Simulation summary

Trichloro(propyl)silane adsorbed on amorphous SiO2 with 4.1 OH per nm² (1.45 nm² cell) was studied in transition-state theory on HSE06-D3(BJ)//r2SCAN+rVV10 (remark: not checked against measurements; one patch of a glass that a learned potential made; the slab has a lower form), where its Arrhenius parameter Ea of molecular desorption at 250 °C equals 0.87 eV, its log10 of the rate coefficient for molecular desorption in s⁻¹ at 150 °C equals 7.2, its log10 of the rate coefficient for molecular desorption in s⁻¹ at 250 °C equals 9.3, its log10 of the rate coefficient for molecular desorption in s⁻¹ at 350 °C equals 10.6 and its log10 of the rate coefficient for molecular desorption in s⁻¹ at 450 °C equals 11.5.